Si(100)-(2×1), with one H on each dimer atom, reaction Si-H* + SiH3Cl → Si-SiH3* + HCl, 1.18 nm² cell, gas at 10 Pa by transition-state theory on optB88-vdW//r²SCAN+rVV10 (remark: r2SCAN+rVV10 missed its lab check on sticking probabilities; with estimated vibrations) => log10 of the first-order rate constant for reaction of the adsorbed species, in s⁻¹, at 250 °C -3.7
c-In₂O₃, sulfur on the oxygen site, charge +3, spin 1/2, about C1 symmetry, nucleus: S with 1 O at 1.59 Å and 3 In at 2.51 to 2.63 Å, part of the defect and with the most spin by PBEsol on HSE06 geometries (remark: this charge is never the stable one) => quadrupole coupling constant (QCC) eQV_zz/h for sulfur-33 39.7 MHz, local spin population from Voronoi analysis 0.357 electrons
amorphous Si3N4 with 4.3 NH2 and 4.3 NH per nm², reaction C2F3O2* + H* → CHF3 + CO2* at a full inhibitor layer of CF3COOH (bound by CF3COOH + NH2* → C2O2F3* + NH3; 3.4 per nm²), 1.16 nm² cell by r²SCAN+rVV10 (remark: one patch of a glass that a learned potential made; the slab has a lower form) => Bader charge of the reacting N atom at the transition state -1.39 e, Bader charge of the reacting H atom at the transition state 0.48 e
subsurface N (interstitial) at stepped Ir(211), 1.4 N/nm², most stable site at depth ≤ 2.15 Å by rev-vdW-DF2 (remark: this method missed its lab check on pure metals) => formation energy of absorbed N from gas-phase NH₃ with 3/2 H₂(g) as by-product (negative means exothermic) 2.46 eV, energy with respect to surface-adsorbed N 2.25 eV
gaseous TiF4(NH3)⁻, doublet, anion of: amminetetrafluorotitanium by ωB97X-D3(BJ) => maximum Hirshfeld spin population on a single F atom 0.03, Hirshfeld spin on the ammonia ligand 0.02
rutile GeO₂ in P4₂/mnm, silicon on the germanium site, electrically neutral by DFT-PBEsol => on-site spring constant k_min of silicon in the most compliant direction 16.4 eV/Å², on-site force constant of Si along the intermediate principal axis 23.1 eV/Å², maximum principal value of the onsite force-constant tensor Φii of the silicon atom 31.6 eV/Å²
monoclinic As₂Se₃, tin on the selenium site, Wyckoff position 4e, coordinated by 2 As at 2.41 Å on average by DFT-HSE06 (remark: a charge may not be stable) => acceptor ionization energy (0/-1) 1.68 eV, E_CBM - E(0/-1) 0.38 eV, E(-1/-2) - E_VBM 1.76 eV, E_CBM - E(-1/-2) 0.30 eV
vacancy-compensated Cd-doped ZrO₂ (monoclinic, P21/c) with 3.12% Cd on cation sites and 1.56% vacancies on O sites, fully relaxed Zr₃₁CdO₆₃ supercell, one special quasi-random structure by r²SCAN+rVV10 => mean net Bader charge of Cd 1.33 e, mean net Bader charge of Zr 2.68 e, mean net Bader charge of O -1.34 e
clean (0001) facet of Ru, trimethylaluminium adsorbed, 10 Pa gas pressure, 1.01 nm² cell by transition-state theory on r²SCAN+rVV10 => log10 θ_mol,eq (fractional, non-reactive) at 250 °C 0.0
α-cristobalite SiO2(101) with 4.9 single silanols per nm², surface O atom (bonded to Si, and to Al of the adsorbate; 0.3 Å below the adsorbate-free surface's top heavy atom) beside the adsorbed product of the step O-SiMe3* + Al2Me6 → O-Al2Me5* + SiMe4 (earlier: SiMe3(NMe2) binds at O-H and loses NMe2 as HNMe2), coverage 0.61 per nm² by r²SCAN on r²SCAN+rVV10 geometries (remark: the product may have lower forms) => ground-state Bader charge of O -1.64 e, Bader atomic charge q(O) in the core-hole final state, hole charge counted -0.91 e
isolated Ni⁰–Y⁰ atom pair, lowest electronic state found, classical scattering, repulsive part of the potential, Y projectile on a stationary Ni target, lab-frame energy by scalar-relativistic r²SCAN (remark: not checked against measurements) => cross-section for nuclear stopping at an energy of 251 eV 440 eV Å², cross-section for nuclear stopping at an energy of 754 eV 851 eV Å², cross-section for nuclear stopping at an energy of 2515 eV 1640 eV Å², cross-section for nuclear stopping at an energy of 7544 eV 2580 eV Å²
aqueous cleavage of the Hf-N bond of Hf(NH2)3-NHHf(NH2)3 (a cluster model of a nitrogen-rich nitride of Hf) by H2O2 (keeping its O-O bond), microsolvated by 3 extra waters, 1 mol/L etchant, metal binds the entering ligand first by PBE0-D3(BJ)/SMD//B3LYP-D4 (remark: this method missed its lab check; rough, as its top isn't a saddle; the metal has fewer neighbors than in many solids, so may react far more easily than its film; the metal may hold too few waters; ωB97M-V's barriers on metals are below measured ones; forms with a further bridge, which can be much lower, were left out) => Gibbs free energy of activation ΔG‡ at 25 °C for the greatest climb from the reactants or any previously reached minimum (whether or not on the path) 46.9 kJ mol⁻¹, base-10 logarithm of the per-bond Eyring rate in s⁻¹ at 25 °C and an etchant concentration of 1 mol L⁻¹ 4.6
twofold-coordinated N with a dangling bond (bonded to two Si) near Si₃N₄/GaN interfaces on polar GaN faces, 3.3 Å into the amorphous Si3N4 from interface 2, the N face, (000-1), of GaN against Si3N4, total charge 0, reaction: N• + H2 → N-H + H by r²SCAN+rVV10 (remark: one path at one site in one model; the released atom ends up bonded, not free; not checked against measurements) => energy of the reaction-path starting point relative to the neutral dangling bond and H₂ at infinite separation 0.21 eV, reaction energy from isolated reactants to isolated products 0.37 eV
BHCl* dissociation to BH* + Cl* at the (211) surface of rhodium by rev-vdW-DF2 (remark: not checked against measurements) => ΔrE for separately adsorbed species -0.74 eV
gas-phase dissociation MoCp2(NH2)2⁺ (rearranged) → MoCp2(NH2)⁺ + NH2 by ωB97M-V//ωB97X-D3(BJ) (remark: not checked against measurements) => ΔE of dissociation at 0 K 1.24 eV
the reaction Al(CH3CH(CH2)CH3)3Cl* + Ti(N(CH3)2)2Cl* → Ti(CH3CH(CH2)CH3)(N(CH3)2)2Cl* + Al(CH3CH(CH2)CH3)2Cl* on Al-terminated Al3Ti(110) by harmonic transition-state theory on rev-vdW-DF2 (remark: this method missed its lab check on barriers; only an estimate, as no saddle converged) => log10(kf/s⁻¹) at 200 °C, per site at unit coverages -6.0, log10(kf/s⁻¹) at 300 °C, per site at unit coverages -3.1, log10(kf/s⁻¹) at 400 °C, per site at unit coverages -1.0, log10 of the backward rate constant in site⁻¹ s⁻¹ at 300 °C and unit coverages -0.2
MgCl2(10-14), reaction Mg* + 2 Cl* + 2 pyridine(g) → Mg vacancy + MgCl2(py)2(g) (py = pyridine) at a top Mg atom (originally bonded to 5 Cl), 1.56 nm² cell by r²SCAN+rVV10 (remark: not checked against measurements) => overall reaction energy per removed atom 0.65 eV
polar orthorhombic HfO₂ whose cation sites are 12.5% Gd and 6.25% Ti, with 3.12% of the O sites vacant to compensate, fully relaxed Hf₂₆Gd₄Ti₂O₆₂ supercell, one special quasi-random structure by r²SCAN+rVV10 (remark: the polar phase is strongly distorted) => mass density 9.796 g/cm3, effective polar phonon frequency ω_eff 287 cm-1
atomic Co adsorbed on Co/Si-terminated CoSi(100) precovered with 6.8 SiCl per nm², in-plane cell area 1.17 nm² by rev-vdW-DF2 (remark: the layer has a lower arrangement that the search missed) => smallest bond length between Co of the adsorbate and Si of the surface 2.21 Å, shortest Co(adsorbate)–Co(surface) bond length 2.62 Å
aqueous half-reaction [TeO2(OH)4]²⁻ + 2 H⁺ + 2 e⁻ ⇌ [TeO2(OH)2]²⁻ + 2 H2O by ωB97M-V/SMD//B3LYP-D4 with 12 explicit outer waters (remark: the method's mean absolute error on like measurements is 0.19 V) => standard reduction potential vs. SHE 0.89 V
Co(CH₂CHCH₂)(CO)₃ + AlCl₃ → CoCl(CO)₃ + Al(CH₂CHCH₂)Cl₂ ligand-exchange transition state in the gas phase, elementary reaction 1 of 2 in the spin-singlet route by ωB97X-V => Co-C internuclear distance for the bond broken in going from reactants to products 2.12 Å, Mayer bond order of the Co–C bond broken in the reaction 1.23, Al-Cl internuclear distance for the bond broken in going from reactants to products 2.15 Å, Mayer bond order of the Al–Cl bond broken in the reaction 1.03, Co–Cl separation for the bond created by the reaction 3.43 Å, Co-Cl Mayer bond order (bond formed by the reaction) 0.07
fcc Rh(111) surface covered by a thin Ru layer quenched from the melt, 32 atoms/nm² layer, averaged over 2 samples, 100 Å² surface cell by r²SCAN + Boltzmann transport (remark: this method missed its lab check; a learned potential made the layer; so thin a layer can crystallize, which makes the result depend on the cell) => 1 - p (0 for a specular surface) 0.570, thickness-normalized surface resistivity contribution, Δρ·t per surface, thick film 2.96 μΩ cm nm
aqueous-phase attack of the OH⁻ ion that cleaves the Si–N bond of SiF₃-NH₂ (a cluster representing silicon nitride), explicit solvation by 3 further H2O, 1 mol dm⁻³ etchant, by an associative mechanism by r²SCAN-D4/SMD//B3LYP-D4 (remark: this method missed its lab check) => ΔG of the reactant complex vs. separated reactants (25 °C) 28.6 kJ mol⁻¹, Gibbs free energy of the first transition state (Si-O bond formation) relative to the separated reactants at 25 °C 34.7 kJ mol⁻¹, Gibbs free energy of the first intermediate (adduct) relative to the separated reactants at 25 °C 2.2 kJ mol⁻¹, ΔG(IM2) relative to isolated reactants (adduct, T = 25 °C) -64.3 kJ mol⁻¹, G(TS3, H transfer) − G(isolated reactants) at 25 °C -37.8 kJ mol⁻¹, free energy of adduct intermediate IM3 with respect to the isolated reactants at 25 °C -51.8 kJ mol⁻¹
zinc blende Si₀.₅Ge₀.₅, selenium on the silicon site, ordered alloy, total magnetic moment 1 μB for q = +1 and 0 μB for q = 0 by DFT-HSE06 (remark: such energies were too low in their lab check) => vertical transition energy for radiative electron capture, initial charge state +1 0.27 eV, E_opt (vertical), electron photoionization to the conduction band from charge 0 0.32 eV, vertical emission energy for recombination of a valence band hole with the defect in charge state 0 0.77 eV, vertical optical ionization energy, hole to the valence band, initial charge state +1 0.82 eV